Within PBEsol, CrTaO4 [I41md] (+2% biaxial strain in the (001) plane) is found to have a relative change in the (001) interplanar spacing of -1.417 %.